Calculated properties

formula; symmetry; case; theory; remark; smallest first-neighbour distance of gallium [Å]; maximum distance from Ga to its first-shell neighbors [Å]
NiGa2S4; C2/m; -; rev-vdW-DF2; -; 2.237; 2.342
In2GaAs3; C2/m; -2% biaxial strain in the (001) plane; PBEsol; doubtful; 2.724; 3.299
Ga2Al8P4Sb5As; C2; -; HSE06; -; 2.440; 2.612